First-principles data

Calculations on wurtzite-structure GaN ((0001) film, biaxial in-plane strain of -1%) with DFT (PBEsol) (remark: not checked against measurements) yield an electromechanical coupling coefficient k_t² of 1.0 %.

Calculations on wurtzite Al<sub>0.67</sub>Sc<sub>0.33</sub>N co-doped with Be on 4.17% of cation sites and O on 4.17% of anion sites (zero external stress, random alloy modelled by one Al<sub>30</sub>Sc<sub>16</sub>Be<sub>2</sub>N<sub>46</sub>O<sub>2</sub> SQS) with DFT (PBEsol) (remark: the same calculation in r2SCAN+rVV10 missed its lab check) yield an electromechanical coupling coefficient k_t² of 26.0 %.

Calculations on wurtzite-type AlN with gadolinium substituted on 8.33% of the cation sites (zero external stress, random alloy modelled by one Al<sub>44</sub>Gd<sub>4</sub>N<sub>48</sub> SQS) with r²SCAN+rVV10 (remark: this method missed its lab check) yield an electromechanical coupling coefficient k_t² of 7.9 %.

With DFT (r2SCAN), we obtain for wurtzite ZnO with Cd on 25% of the cation sites (stress-free, one quasi-random Zn36Cd12O48 cell) (remark: not checked against measurements) an electromechanical coupling coefficient k_t² of 10.0 %.

With DFT (PBEsol), we obtain for wurtzite AlN with Mg on 16.7% of the cation sites and Zr on 16.7% of the cation sites ((0001) film at +2% biaxial strain, one quasi-random Al32Mg8Zr8N48 cell) (remark: the same calculation in r2SCAN+rVV10 missed its lab check) an electromechanical coupling coefficient k_t² of 32.6 %.

With DFT-LDA, we obtain for wurtzite GaN with Ca on 25% of the cation sites and Zr on 25% of the cation sites (stress-free, one quasi-random Ga24Ca12Zr12N48 cell) (remark: not checked against measurements) an electromechanical coupling coefficient k_t² of 26.8 %.

Calculations on wurtzite GaN with Zn on 16.7% of the cation sites and Ti on 16.7% of the cation sites ((0001) film at 0% biaxial strain, one quasi-random Ga32Zn8Ti8N48 cell) with DFT-LDA (remark: not checked against measurements) yield an electromechanical coupling coefficient k_t² of 2.7 %.

With DFT-LDA, we obtain for wurtzite-type ZnO with beryllium substituted on 8.33% of the cation sites ((0001) film, equibiaxial strain +1%, one SQS realization, cell contents Zn<sub>44</sub>Be<sub>4</sub>O<sub>48</sub>) (remark: not checked against measurements) an electromechanical coupling coefficient k_t² of 8.8 %.

Calculations on wurtzite GaN with Y on 16.7% of the cation sites ((0001) film at +3% biaxial strain, one quasi-random Ga40Y8N48 cell) with r²SCAN+rVV10 (remark: not checked against measurements) yield an electromechanical coupling coefficient k_t² of 10.3 %.

With r²SCAN+rVV10, we obtain for wurtzite-type Zn<sub>0.67</sub>Mg<sub>0.33</sub>O substituted with sodium on 4.17% of the cation sites and compensating oxygen vacancies on 2.08% of the oxygen sites (zero external stress, random alloy modelled by one Zn<sub>30</sub>Mg<sub>16</sub>Na<sub>2</sub>O<sub>47</sub> SQS) (remark: not checked against measurements) an electromechanical coupling coefficient k_t² of 15.9 %.

With hybrid DFT (HSE06), we obtain for wurtzite-type GaN with beryllium substituted on 25% and tin on 25% of the cation sites (zero external stress, random alloy modelled by one Ga<sub>24</sub>Be<sub>12</sub>Sn<sub>12</sub>N<sub>48</sub> SQS) (remark: not checked against measurements) an electromechanical coupling coefficient k_t² of 3.0 %.

With hybrid DFT (HSE06), we obtain for wurtzite-type GaN with scandium on 25% of the cation sites, segregated to every second (0001) plane (Ga<sub>36</sub>Sc<sub>12</sub>N<sub>48</sub> periodic cell, no epitaxial constraint, relaxed lattice) (remark: not checked against measurements) an electromechanical coupling coefficient k_t² of 4.2 %.

Calculations on wurtzite-type Al<sub>0.67</sub>Sc<sub>0.33</sub>N with magnesium substituted on 4.17% and hafnium on 4.17% of the cation sites (zero external stress, random alloy modelled by one Al<sub>28</sub>Sc<sub>16</sub>Hf<sub>2</sub>Mg<sub>2</sub>N<sub>48</sub> SQS) with r²SCAN+rVV10 (remark: this method missed its lab check) yield an electromechanical coupling coefficient k_t² of 24.7 %.

With DFT (PBEsol), we obtain for wurtzite-type GaN with indium substituted on 25% of the cation sites (zero external stress, random alloy modelled by one Ga<sub>36</sub>In<sub>12</sub>N<sub>48</sub> SQS) (remark: not checked against measurements) an electromechanical coupling coefficient k_t² of 2.2 %.

Calculations on wurtzite AlN with B on 4.17% of the cation sites and Y on 4.17% of the cation sites (stress-free, one quasi-random Al44B2Y2N48 cell) with r²SCAN+rVV10 (remark: this method missed its lab check) yield an electromechanical coupling coefficient k_t² of 7.0 %.

With DFT (r2SCAN), we obtain for wurtzite GaN with Zn on 8.33% of the cation sites and Ti on 8.33% of the cation sites ((0001) film at +2% biaxial strain, one quasi-random Ga40Zn4Ti4N48 cell) (remark: not checked against measurements) an electromechanical coupling coefficient k_t² of 3.6 %.

Calculations on wurtzite AlN with Hf on 2.08% of the cation sites and C on 2.08% of the anion sites (stress-free, one quasi-random Al47HfCN47 cell) with DFT-LDA (remark: the same calculation in r2SCAN+rVV10 missed its lab check) yield an electromechanical coupling coefficient k_t² of 9.6 %.

Calculations on wurtzite AlN with Ca on 25% of the cation sites and Ti on 25% of the cation sites (stress-free, one quasi-random Al24Ca12Ti12N48 cell) with DFT (PBEsol) (remark: the same calculation in r2SCAN+rVV10 missed its lab check) yield an electromechanical coupling coefficient k_t² of 14.2 %.

Calculations on wurtzite-type Al<sub>0.75</sub>Sc<sub>0.25</sub>N with gadolinium substituted on 12.5% of the cation sites (zero external stress, random alloy modelled by one Al<sub>30</sub>Sc<sub>12</sub>Gd<sub>6</sub>N<sub>48</sub> SQS) with DFT (r2SCAN) (remark: the same calculation in r2SCAN+rVV10 missed its lab check) yield an electromechanical coupling coefficient k_t² of 17.4 %.

Calculations on wurtzite-type AlN with calcium substituted on 25% and zirconium on 25% of the cation sites (zero external stress, random alloy modelled by one Al<sub>24</sub>Ca<sub>12</sub>Zr<sub>12</sub>N<sub>48</sub> SQS) with DFT (PBEsol) (remark: the same calculation in r2SCAN+rVV10 missed its lab check) yield an electromechanical coupling coefficient k_t² of 31.7 %.

Calculations on wurtzite-type AlN with magnesium substituted on 16.7% and silicon on 16.7% of the cation sites ((0001) film, equibiaxial strain -1%, one SQS realization, cell contents Al<sub>32</sub>Mg<sub>8</sub>Si<sub>8</sub>N<sub>48</sub>) with r²SCAN+rVV10 (remark: this method missed its lab check) yield an electromechanical coupling coefficient k_t² of 5.0 %.

Calculations on wurtzite-type AlN with strontium substituted on 4.17% and zirconium on 4.17% of the cation sites (zero external stress, random alloy modelled by one Al<sub>44</sub>Sr<sub>2</sub>Zr<sub>2</sub>N<sub>48</sub> SQS) with hybrid DFT (HSE06) (remark: the same calculation in r2SCAN+rVV10 missed its lab check) yield an electromechanical coupling coefficient k_t² of 8.4 %.

Calculations on wurtzite-type Al<sub>0.75</sub>Sc<sub>0.25</sub>N containing Si at 18.8% of cation sites and charge-balancing cation vacancies at 6.25% of cation sites (zero external stress, random alloy modelled by one Al<sub>24</sub>Sc<sub>12</sub>Si<sub>9</sub>N<sub>48</sub> SQS) with DFT (PBEsol) (remark: the same calculation in r2SCAN+rVV10 missed its lab check) yield an electromechanical coupling coefficient k_t² of 24.0 %.

With DFT (PBEsol), we obtain for wurtzite-type AlN with lanthanum substituted on 8.33% of the cation sites ((0001) film, equibiaxial strain -3%, one SQS realization, cell contents Al<sub>44</sub>La<sub>4</sub>N<sub>48</sub>) (remark: the same calculation in r2SCAN+rVV10 missed its lab check) an electromechanical coupling coefficient k_t² of 3.0 %.